DFT results

K2GeS6O21 (space group P-3) | r2SCAN meta-GGA | nearest neighbours (S–O) 1.42 Å | nearest neighbours (Ge–O) 1.88 Å | nearest neighbours (K–O) 2.73 Å
PbNp(PO4)2 (space group R-3, No. 148) | r2SCAN meta-GGA | volume 13.2 Å³/atom